According to RPBE, diffusion of H within the plane of the Σ3 (111)/[1-10] symmetric tilt GB of FCC Cu (remark: the same calculation in r2SCAN missed its lab check) has a migration activation energy E_m of the H interstitial along [1-10] of 0.31 eV and a migration activation energy E_m of the H interstitial along [11-2] of 0.31 eV. At the RPBE level, H diffusion in bulk fcc Ir (remark: the same calculation in r2SCAN missed its lab check) shows a migration barrier of interstitial H of 0.31 eV. At the r²SCAN+rVV10 level, H diffusion along the coincidence interface of Mo(110) with two sheets of graphene (matched at 16:22 surface cells, rotated by 6.2°, graphene strained by -0.1% and -2.6%) (remark: the same calculation in r2SCAN missed its lab check; an idealized interface) shows a migration activation energy E_m of the H interstitial along [-111] of 0.85 eV and a migration activation energy E_m of the H interstitial along [1-12] of 0.85 eV. At the r2SCAN level, H transport along the coincidence interface of Ir(111) with TaN(0001) of WC type, N-terminated (matched at 16:13 surface cells, rotated by 13.9°, TaN strained by 2.7% and 2.7%) (remark: this method missed its lab check; an idealized interface) shows a migration activation energy E_m of the H interstitial along [-101] of 0.88 eV and a migration activation energy E_m of the H interstitial along [1-21] of 0.88 eV.